{"formula": "BaPd2Sn", "sg": "R-3m, No. 166", "xc": "WC", "remark": "doubtful: it includes the strain energy of another functional's geometry", "formation energy [eV/atom]": -0.69}
{"formula": "Cs2ZnI3Cl", "sg": "Immm, No. 71", "xc": "PET-MAD-S 1.6 (machine-learned potential)", "volume [Å³/atom]": 40.7}